According to r2SCAN, CsUO₂(NO₃)₃ [#167] has an elastic modulus c11 of 13.6 GPa, an elastic modulus c12 of 11.1 GPa, an elastic modulus c13 of 6.0 GPa, an elastic modulus c33 of 28.4 GPa, an elastic modulus c44 of 3.9 GPa and an elastic modulus c14 of 0.2 GPa.

According to r2SCAN, Cu₁₀Te₄S₁₃ [#8] has an elastic modulus c46 of -1.8 GPa.